We ran DFT-r2SCAN on Te incorporated on the Cl sublattice (Te_Cl) in Sr3Fe2O5Cl2 (space group #139) (25% Te substitution) (remark: not the ground state) and found that its electronic DOS in a window of about ±0.4 eV centered on the Fermi energy is 0.253 states/eV per atom, its spin polarization around the Fermi energy is -5.51 %, its total spin moment per cell is 17.96 μ_B and its maximum local spin moment is 3.489 μ_B.